{"formula": "loss of one I atom from adsorbed CH3I to the surface, forming CH3* and I*, on Al-terminated Al3Ta(110)", "xc": "harmonic transition-state theory on r2SCAN+rVV10//rev-vdW-DF2", "remark": "the same calculation in rev-vdW-DF2 missed its lab check on barriers", "log10 of the forward rate coefficient in s⁻¹ at 200 °C": 6.1, "log10 of the forward rate coefficient in s⁻¹ at 300 °C": 7.2, "log10 of the forward rate coefficient in s⁻¹ at 400 °C": 8.0, "log10 of the reverse reaction rate per site in s⁻¹ at unit coverages and 300 °C": -7.6, "log10 of the reactive sticking coefficient at 300 °C": -3.8}
{"formula": "the reaction cyclo[C(CH2CH3)CH2CHCHCHCH]* → PhEt* + H* on Mo(321)", "case": "PhEt: ethylbenzene", "xc": "harmonic transition-state theory on RPBE//rev-vdW-DF2", "log10 of the forward rate coefficient in s⁻¹ at 200 °C": 11.1, "log10 of the forward rate coefficient in s⁻¹ at 300 °C": 11.5, "log10 of the forward rate coefficient in s⁻¹ at 400 °C": 11.9, "log10 of the reverse reaction rate per site in s⁻¹ at unit coverages and 300 °C": 3.7}
{"formula": "reaction Cu(P(CH3)3)* → Cu* + P(CH3)3* on Al-terminated θ-CuAl2(001) precovered with 10.9 Al per nm²", "case": "A = 1.46 nm²", "xc": "harmonic transition-state theory on r2SCAN+rVV10//rev-vdW-DF2", "remark": "the same calculation in rev-vdW-DF2 missed its lab check on clean surfaces' barriers", "log10 of the forward rate coefficient in s⁻¹ at 200 °C": 4.9, "log10 of the forward rate coefficient in s⁻¹ at 300 °C": 6.3, "log10 of the forward rate coefficient in s⁻¹ at 400 °C": 7.3, "log10 of the reverse reaction rate per site in s⁻¹ at unit coverages and 300 °C": 5.6}
{"formula": "SiBrCl* → SiCl* + Br* on C49 TiSi2(021) (Si-terminated, a < c < b setting)", "xc": "harmonic transition-state theory on optB88-vdW//rev-vdW-DF2", "remark": "the same calculation in rev-vdW-DF2 missed its lab check on barriers; the surface itself rearranges; no saddle, as the path falls straight to the products", "log10 of the forward rate coefficient in s⁻¹ at 200 °C": 11.5, "log10 of the forward rate coefficient in s⁻¹ at 300 °C": 11.6, "log10 of the forward rate coefficient in s⁻¹ at 400 °C": 11.8, "log10 of the reverse reaction rate per site in s⁻¹ at unit coverages and 300 °C": 5.7}
{"formula": "NH3* dissociation to NH2* + H* at the (211) surface of iridium", "xc": "harmonic transition-state theory on RPBE//rev-vdW-DF2", "log10 of the forward rate coefficient in s⁻¹ at 200 °C": 3.5, "log10 of the forward rate coefficient in s⁻¹ at 300 °C": 5.1, "log10 of the forward rate coefficient in s⁻¹ at 400 °C": 6.2, "log10 of the reverse reaction rate per site in s⁻¹ at unit coverages and 300 °C": 0.1, "log10 of the reactive sticking coefficient at 300 °C": -2.9}
{"formula": "RhCl(PF3)2* → RhCl(PF3)* + PF3* on CH3-precovered Rh(111) (6.4 CH3/nm²)", "case": "A = 1.57 nm²", "xc": "harmonic transition-state theory on rev-vdW-DF2", "remark": "this method missed its lab check on clean surfaces' barriers; the barrier may be too high, as the path starts above the reactants' lowest state; may be too fast, as any rise to the separated fragments isn't counted", "log10 of the forward rate coefficient in s⁻¹ at 200 °C": 3.7, "log10 of the forward rate coefficient in s⁻¹ at 300 °C": 5.3, "log10 of the forward rate coefficient in s⁻¹ at 400 °C": 6.4, "log10(reaction probability per collision from the gas) at 300 °C, site blocking by the layer ignored": 0.0}
{"formula": "surface reaction cyclo[CH2CH2CH2CH2CH2CH](ads) → cyclo[CH2CH2CH2CH2CHCH](ads) + H(ads) on Ru(10-15)", "xc": "harmonic transition-state theory on RPBE//rev-vdW-DF2", "log10 of the forward rate coefficient in s⁻¹ at 200 °C": 12.8, "log10 of the forward rate coefficient in s⁻¹ at 300 °C": 12.9, "log10 of the forward rate coefficient in s⁻¹ at 400 °C": 13.0, "log10 of the reverse reaction rate per site in s⁻¹ at unit coverages and 300 °C": 6.5}
{"formula": "the reaction CH3CH2CH2CH3* → CH3CH2CH2CH2* + H* on Si-terminated tetragonal WSi2(112)", "xc": "harmonic transition-state theory on rev-vdW-DF2", "remark": "this method missed its lab check on barriers", "log10 of the forward rate coefficient in s⁻¹ at 200 °C": -1.1, "log10 of the forward rate coefficient in s⁻¹ at 300 °C": 1.1, "log10 of the forward rate coefficient in s⁻¹ at 400 °C": 2.7, "log10 of the reverse reaction rate per site in s⁻¹ at unit coverages and 300 °C": -5.7, "log10 of the reactive sticking coefficient at 300 °C": -11.1}